DFT results

- tetragonal SnTiMg2 (P4/mmm, tetragonal): GAM electronic density of states near the Fermi level (within about 0.4 eV) 0.682 states/eV per atom
- monoclinic Co8RhIrRu4 (Pm, monoclinic): MVS (remark: doubtful: the run may have ended in a false, metastable or unconverged electronic or spin state) electronic density of states near the Fermi level (within about 0.4 eV) 1.113 states/eV per atom, spin polarization near the Fermi level -34.12 %, maximum local spin moment 1.990 μB